hexagonal Au$_2$SbTe [P$\bar{6}$m2] (lattice fixed to that of Cu$_2$SbTe) was studied in DFT (PBEsol), where its theoretical band gap equals 0.00 eV.

orthorhombic AsCaNa$_3$Sb$_2$Sr$_2$ [Amm2] was studied in DD-r2SCANH, where its theoretical band gap equals 2.19 eV.

orthorhombic N$_2$Ti$_3$Zr [Amm2] was studied in mBEEF, where its theoretical band gap equals 0.00 eV.

tetragonal Hg$_2$MgS$_4$Zn [I$\bar{4}$2m] was studied in r2SCAN+rVV10+SOC, where its theoretical band gap equals 1.23 eV.

orthorhombic Cd$_2$O$_4$Sn [Pbam] (-1.2% (100) biaxial strain) was studied in DD-r2SCANH, where its theoretical band gap equals 2.93 eV.

orthorhombic Au$_2$InSnSr [Imm2] was studied in HSE03, where its theoretical band gap equals 0.00 eV.

orthorhombic Ca$_2$SrTe$_3$ [Immm] was studied in DD-r2SCANH, where its theoretical band gap equals 2.92 eV.

K2OsO2Br2Cl2 [Fmmm] was studied in hybrid DFT (HSE06), where its theoretical band gap equals 3.28 eV.